Calculated properties

Ga7AlTe3Se5 in P3m1, -0.75% biaxial strain in the (0001) plane; rev-vdW-DF2; hole mass (harmonic mean over directions) 0.183 m_e; energy relative to the unstrained cell 1.049 meV/atom; mean in-plane stress, positive in tension -0.759 GPa
Pt$_{2}$ZnSi$_{2}$ in C2/m; HISS; theoretical band gap 0.00 eV
Ta2VO6 in P42/mnm, +1% biaxial strain in the (001) plane; LDA (remark: not the ground state); net moment 0.33 μB per atom
Ga$_{2}$NSb in P3m1; PBEsol; density 6.332 g/cm³; mean distance to the nearest neighbour 2.222 Å; lattice constant a 3.163 Å; lattice constant c 33.33 Å; mean distance from the N site to its 4 nearest neighbours 1.952 Å